DFT results

- (100)-oriented SrPtGa₃ surface in I4mm, tetragonal, t_film = 13.1 Å: HSE06 WF 3.77 eV